Simulation summary

| formula | symmetry | case | functional | remark | result | experiment |
|---|---|---|---|---|---|---|
| trigonal Bi₂La₃Te | P3̄m1, no. 164 | neutral Teᵢ defect, 24-atom cell, from the pure elements | LDA | doubtful: it includes the strain energy of another functional's geometry | formation energy E_f 0.8 eV | - |
| perovskite NbCaO₃ | - | (001)-oriented surface, 10.9 Å film | GGA-PBEsol | - | D(E) averaged from about 0.2 eV below to about 0.2 eV above E_F 0.331 states/eV per atom | - |
| monoclinic AlIn₅P₄As₂ | Pm, no. 6 | neutral As_P defect (site 3 of 4), 24-atom cell, from the pure elements | optPBE-vdW | doubtful: it includes the strain energy of another functional's geometry | formation energy E_f 0.2 eV | - |
| monoclinic ScNa₂SbSe₄ | P2/m, no. 10 | - | SG4 | doubtful | directionally averaged hole effective mass (harmonic mean) 0.322 m_e | - |
| CaYCu2Ga4 | Amm2 | - | SevenNet-l3i5 (machine-learned potential) | - | heat of formation -0.5 eV per atom | - |
| tetragonal VO | P4/nmm, no. 129 | (001)-oriented surface, 4.5 Å film | mBEEF | doubtful | vacuum work function 3.5 eV | - |
| Sr6HfO8 | Fm-3m | - | GGA-PBEsol | - | volume 17 Å^3/atom | - |
| tetragonal InBa₃Se₄Cl | I4/mcm, no. 140 | - | N12 | - | computed largest gap near E_F 2.344 eV; computed gap between the highest occupied and lowest unoccupied levels 2.344 eV | - |
| monoclinic AuPd₅ | C2/m, no. 12 | neutral Va_Pd defect (site 3 of 3), 36-atom cell, Au-rich | r2SCAN+SOC | doubtful: it includes the strain energy of another functional's geometry | formation energy E_f 1.1 eV | - |
| tetragonal Ga₄NPAs₂ | I4̄2m, no. 121 | Al_Ga defect, 1 in 16 | r²SCAN | - | energy of substitution -0.7 eV | - |
| tetragonal MoTaN | P4/nmm, no. 129 | (101)-oriented surface, 5.7 Å film | optB88-vdW | - | D(E) averaged from about 0.2 eV below to about 0.2 eV above E_F 0.759 states/eV per atom | - |
| orthorhombic MgRb₂HF₃ | Immm, no. 71 | (100)-oriented surface, 6.1 Å film | r²SCAN | - | E_vac − E_CBM 0.5 eV | - |
| rhombohedral AgK₂Rb₃Sb₂ | R3̄m, no. 166 | - | r²SCAN | - | a-axis lattice constant 6.104 angstrom; lattice parameter c 29.30 angstrom | - |
| Y2Al3Si2 | C2/m | - | HISS | - | computed bandgap energy 0.0 eV | - |
| monoclinic Zn₄Rh₂Mg₃ | C2/m, no. 12 | (100)-oriented surface, 12.5 Å film | r2SCAN+SOC | doubtful: it includes the strain energy of another functional's geometry | γ_surf 1.5 J m⁻² | - |
| Nb3AgHg | Fmm2 | - | r²SCAN | - | transverse sound velocity v_t of the polycrystalline aggregate 2.243 km s⁻¹; Debye temperature (elastic) 284.2 K | - |
| trigonal Ga₆PAs₂Sb₃ | P3m1, no. 156 | neutral Sb_P defect, 48-atom cell, from the pure elements | r²SCAN | - | formation energy E_f 0.3 eV | - |
| eta-Fe₅Si₃ | - | Ir_Si defect, 1 in 12 | MACE-MPA-0 (machine-learned potential) | - | energy of substitution 2.1 eV | - |
| rhombohedral ordered CaTlSBr₀.₂₅Cl₀.₇₅ | R3m, no. 160 | - | vdW-DF-C09 | doubtful: it includes the strain energy of another functional's geometry | heat of formation -1.8 eV per atom | - |
| trigonal PdLi₂I₆ | P3̄1m, no. 162 | two-dimensional (2D) nanosheet, 2 layers | rev-vdW-DF2 | - | computed bandgap energy 0.8 eV | - |
| WFePt2 | P4/mmm | (110) surface, 7.7 Å film | GGA-PBEsol | - | magnetization M 0.8 μB per atom | - |
| cubic AuTi₃H₃ | Pm3̄n, no. 223 | - | r²SCAN | - | a-axis lattice constant 5.270 angstrom | - |
| TiV3In2C2 | P3m1 | Mn substituting for Ti, 1 in 4 | r²SCAN | doubtful: it includes the strain energy of another functional's geometry | energy of substitution 1.7 eV | - |
| tetragonal Ga₅Co₄Rh | P4/mmm, no. 123 | (110)-oriented surface, 6.1 Å film | GGA-PBEsol | - | D(E) averaged from about 0.2 eV below to about 0.2 eV above E_F 0.768 states/eV per atom; highest spin magnetic moment among all atomic sites 0.339 Bohr magnetons | - |
| Zr₂O | - | (010) slab, about 8 Å thick, with Hf for the outermost Zr | MS1 | - | vacuum work function 3.9 eV | - |
| tetragonal AgBSe₂ | I4̄2d, no. 122 | - | r2SCAN+D3(BJ)-ATM | - | conduction-band effective mass 0.36 m_e | - |
| tetragonal PtNb₂ | I4/mcm, no. 140 | (101)-oriented surface, 12.0 Å film | r2SCAN+D3(BJ)-ATM+SOC | - | computed bandgap energy 0.0 eV | bulk PtNb2 (P42/mnm): band gap = 0 eV (a metal, no gap) |
| tetragonal CdFrP | P4/nmm, no. 129 | (100)-oriented surface, 11.2 Å film | HSE | - | E_vac − E_CBM 2.5 eV | - |
| orthorhombic ordered AlP₀.₇₅As₀.₁₂₅Sb₀.₁₂₅ | Amm2, no. 38 | neutral As_P defect (site 3 of 3), 32-atom cell, from the pure elements | HSE | doubtful: it includes the strain energy of another functional's geometry | formation energy E_f 0.1 eV | - |
| triclinic Nb₅Ta₂HfN₈ | P1, no. 1 | neutral Va_N defect (site 1 of 8), 32-atom cell, from the pure elements | r²SCAN | - | formation energy E_f 3.0 eV | - |
| cubic Zn₂TiMg | Fm3̄m, no. 225 | (110)-oriented surface, 4.5 Å film | HSE12 | - | vacuum work function 3.8 eV | - |
| orthorhombic Al₂In₅PAs₆ | Imm2, no. 44 | neutral Hᵢ defect, 28-atom cell | GGA-PBEsol | doubtful | net spin magnetization integrated over the cell 0.275 Bohr magnetons; highest spin magnetic moment among all atomic sites 0.011 Bohr magnetons | - |